Compound	Space group	Case	experiment	Functional	Result
Zn3SSeTe	Imm2, No. 44	uniaxially strained by +3% along [010], zero transverse strain	-	DFT-PBEsol	calculated lowest direct band-gap energy E_dir 0.869 eV
LiAlZr2O6	Pmm2, No. 25	-	-	HSE06@PBE	calculated lowest direct band-gap energy E_dir 4.287 eV
In2Ga3Sb5	Cm, No. 8	-	Ga0.6In0.4Sb (alloy, F-43m): band gap 0.4 eV (polycrystal, 300 K, electrical and optical)	HSE12s	calculated lowest direct band-gap energy E_dir 0.534 eV
double perovskite Cs2AgAuCl6	I4/mmm, No. 139	under uniaxial strain of +0.8% in the [001] direction	-	B3LYP	calculated lowest direct band-gap energy E_dir 1.585 eV
HfZrSnS3Se3	Cm, No. 8	-	-	HSE06+D3(BJ)	calculated lowest direct band-gap energy E_dir 1.634 eV; median energy of optical transitions 5.020 eV
Sn3Si3N8	Pm, No. 6	-	-	hybrid DFT (HSE06)	calculated lowest direct band-gap energy E_dir 3.054 eV
Pb3WO6	Fm-3m, No. 225	-	-	HSE06@PBE	calculated lowest direct band-gap energy E_dir 1.398 eV
SrTaH7	P2_1/m, No. 11	at 3 GPa	-	rSCAN	calculated lowest direct band-gap energy E_dir 1.755 eV
C3F6	P-1, No. 2	at 4 GPa	-	r²SCAN+D4	calculated lowest direct band-gap energy E_dir 5.348 eV
Cd5Zn2Se3Te4	R3m	+3.38% shear strain between [1-100] and [11-20]	-	hybrid DFT (HSE06)	calculated lowest direct band-gap energy E_dir 0.954 eV
C2H6Hg	P2_1/c, No. 14	at 1 GPa	-	DD-r²SCANH	calculated lowest direct band-gap energy E_dir 6.774 eV
C10H10Br2N2	P-1, No. 2	at 3 GPa	-	HSE06+D3(BJ)	calculated lowest direct band-gap energy E_dir 2.020 eV; harmonic average of the effective mass of holes over crystal directions 2.291 m_0
β-moly disilicide	P6_222, No. 180	under uniaxial strain of -1.5% in the [11-20] direction	-	hybrid DFT (HSE06)	calculated lowest direct band-gap energy E_dir 1.121 eV; median energy of optical transitions 4.287 eV; E_strain 4.143 meV per atom; uniaxial stress (tension positive) -6.626 GPa
Hg4ZnSeTe4	I-4m2, No. 119	-	-	hybrid DFT (HSE06)	calculated lowest direct band-gap energy E_dir 0.209 eV
Li2CdSiS2Se2	Cc, No. 9	(001) biaxial strain, ε = -0.75%	-	HSE12	calculated lowest direct band-gap energy E_dir 3.448 eV
K3SiBr7	P4/mbm, No. 127	-	-	DFT-PBEsol	calculated lowest direct band-gap energy E_dir 1.794 eV